{"compound": "Cs2Mn3N2Se", "space_group": "P6/mmm", "method": "MACE-MPA-0 (machine-learned potential)", "remark": "not the ground state", "elastic constant C11 [GPa]": 58.17, "elastic constant C12 [GPa]": 55.50, "elastic constant C13 [GPa]": 5.60, "elastic constant C33 [GPa]": 20.43, "elastic constant C44 [GPa]": -4.00}
{"compound": "Co1 Fe2 Mn1 Ni2", "space_group": "No. 10", "system": "uniaxially strained by +1.6% along [010]", "method": "DFT (PBE)", "net moment [μB/atom]": 2.0}
{"compound": "Co1 Nb1", "space_group": "No. 221", "method": "DFT (PBE)", "net moment [μB/atom]": 0.9}
{"compound": "Co1 Cu1 Mn2 Sb2", "space_group": "No. 115", "system": "+1.5% (100) biaxial strain", "method": "DFT (PBEsol)", "lattice constant c [Å]": 6.014, "density [g/cm³]": 7.727, "mean distance to the nearest neighbour [Å]": 2.520, "shortest distance from Co to its first shell of neighbours [Å]": 2.492, "longest distance from Co to its first shell of neighbours [Å]": 2.530, "strain normal to the (100) plane [%]": -1.326}